Ir$_{2}$MoTi$_{3}$ (No. 65) | DFT (PBEsol) | bulk modulus 232 GPa